With r2SCAN with HSE06 band edges, we obtain for Fe on Al's site in rhombohedral LaAlO3 (R-3c) (remark: this method missed its lab check on levels) a zero phonon line (hole capture at charge -1) of 3.89 eV, a relaxation energy (hole capture at charge -1) of 0.95 eV, a mean phonon energy (hole capture at charge -1) of 76 meV, a lower bound on the Huang Rhys factor (hole capture at charge -1) of 12.5, a classical barrier to nonradiative capture (hole capture at charge -1) of 2.30 eV and an emission width at 300 K (hole capture at charge -1) of 0.67 eV.

Calculations on a Cl atom (in Cl5Ta; bonded to Ta, and to Si of the surface) of reacted TaCl5 (inserted into a surface Si-O bond) on dried amorphous SiO2, with strained, exposed Si and 1.4 free OH per nm² (coverage 0.69 per nm²) with r2SCAN ΔSCF on r2SCAN+rVV10 geometries (remark: not checked against measurements; one small patch, and a learned potential made the glass; the surface is metastable, as it has a lower form; other products may be lower) yield a core-level Cl 2p3/2 binding-energy shift (relative to Cl bonded to Ta in gaseous TaCl5, a mean over 5 such atoms) of 0.17 eV, an initial-state part of the Cl 2p3/2 shift (relative to Cl bonded to Ta in gaseous TaCl5, a mean over 5 such atoms) of 0.51 eV and a final-state (screening) part of the Cl 2p3/2 shift (relative to Cl bonded to Ta in gaseous TaCl5, a mean over 5 such atoms) of -0.34 eV.

With r2SCAN on r2SCAN+rVV10 geometries, we obtain for a Ti atom (bonded to 4 N, and to N of the surface) of intact adsorbed Ti(NMe2)4 on bare (0001) β-Si3N4 (at a coverage of 0.67/nm²) (remark: the surface is metastable, as it has a lower form; at best metastable, as a reacted form is lower; less sure, as electrons probably drifted into a level that the hole pulls down) a Bader charge of Ti (with the core hole, counting its charge) of 1.67 e and an adsorbate's gain of Bader electrons with the core hole (which overstates the charge transfer) of 0.61.

Calculations on thermal ALD of TiSi2 on Si/Ti-terminated C54-TiSi2(131) (axes a < b < c) from TiCl4, then Si3H8 (doses: 10 Pa for 2 s then 100 Pa for 10 s, with 5 s purges) with a mean-field microkinetic model on optB88-vdW//rev-vdW-DF2 (worse than guessing on published processes) (remark: this model missed its lab check; some by-products' volatility is assumed; no growth of TiSi2; that may be false, as this functional puts deposition too far uphill) yield a net Si growth per cycle (400 °C) of -0.0054 atoms/nm² and a net Ti growth per cycle (400 °C) of 0.00 atoms/nm².

With DFT-HSE06, we obtain for a vacancy of Cd next to interstitial H in zinc-blende CdTe (F-43m) (in its lowest form at each charge) (remark: not checked against measurements) a transition level above valence band (+1/-1) of 0.30 eV, a pressure coefficient of the transition level's height above the valence band (+1/-1) of -89 meV/GPa and a pressure coefficient of the transition level's depth below the conduction band (+1/-1) of 175 meV/GPa.

With PBE0-D3(BJ)//ωB97X-D3(BJ), we obtain for the gas-phase dissociative electron attachment e⁻ + MnCp(CO)(CNMe) → MnCp(CO) + CNMe⁻ (as loosely held pieces) (CNMe: methyl isocyanide) (remark: not checked against measurements; a ground state's spin is unsure) a thermochemical threshold energy at 0 K of 1.46 eV.

With r2SCAN on HSE06 geometries, we obtain for Cu on Zn's site next to N on O's site in wurtzite ZnO (P63mc) (charge +3, spin 1/2, about Cs symmetry, nucleus: N with 1 O at 1.25 Å and 1 Cu at 1.88 Å, part of the defect and with the most spin) (remark: may be spin-contaminated) a quadrupole coupling eQVzz/h of ¹⁴N of -3.08 MHz and a net spin on the atom (in its Voronoi cell) of 0.840 electrons.

Calculations on a single gallium adatom on the chlorine-terminated (111) surface of silicon (one chlorine atom per top-layer atom) with transition-state theory on HSE06//r2SCAN+rVV10 with r2SCAN+rVV10's prefactor (remark: the same calculation in r2SCAN+rVV10 missed its lab check on barriers; the program warned about an electronic state; may depend on the cell and k-mesh) yield a rate per path of hopping in the easiest direction (25 °C) of 8.5e+09 s⁻¹, a rate per path of hopping in the easiest direction (100 °C) of 2.5e+10 s⁻¹ and a rate per path of hopping in the easiest direction (250 °C) of 8.4e+10 s⁻¹.